First-principles data

According to DFT (r2SCAN), orthorhombic InCaI3 (Cmcm) has a formation energy of -1.32 eV/atom.

According to DFT (r2SCAN), B1 scandium monoselenide has a formation energy of -1.80 eV/atom.

According to r2SCAN+rVV10, monoclinic Ge2Te3 (C2/m) has a formation energy of 0.00 eV/atom.

At the DFT (r2SCAN) level, monoclinic HgMg11La (C2/m) shows a formation energy of -0.13 eV/atom.

According to DFT (r2SCAN), monoclinic CaSbF5 (Cc) has a formation energy of -3.18 eV/atom.

At the DFT (PBEsol) level, orthorhombic TiAs2 (titanium diarsenide) (Pnnm) shows a formation energy of -0.71 eV/atom.

According to DFT (r2SCAN), monoclinic AlTlSiO4 (P2_1/c) has a formation energy of -2.72 eV/atom.

At the PBE0 level, triclinic Sn3Zr12NiO32 (P1) shows a formation energy of -3.01 eV/atom.